r2SCAN+rVV10 predicts that Cu<sub>5</sub>MnSe<sub>5</sub> (No. 119) has a largest atomic moment of 4.13 μB, a magnetisation of 0.23 T, a size of the spin polarisation at Fermi level of 5 % and a lead of parallel spins over the best other order of 4.4 meV per magnetic atom. r2SCAN+U predicts that CsFe<sub>3</sub>W<sub>2</sub>O<sub>11</sub> (No. 150) has a largest atomic moment of 3.82 μB, a magnetisation of 0.00 T and a lead of parallel spins over the best other order of -199 meV per magnetic atom. r2SCAN meta-GGA predicts that Ti<sub>2</sub>TaMn<sub>3</sub>Ge<sub>3</sub> (No. 38) has a largest atomic moment of 3.34 μB, a magnetisation of 0.69 T, a size of the spin polarisation at Fermi level of 10 % and a lead of parallel spins over the best other order of 120 meV per magnetic atom. r2SCAN meta-GGA predicts that SmTc<sub>3</sub>B<sub>2</sub> (No. 191) (remark: 4f moments left out) has a largest atomic moment of 0.58 μB, a magnetisation of 0.00 T, a size of the spin polarisation at Fermi level of 0.00 % and a lead of parallel spins over the best other order of -21 meV per magnetic atom.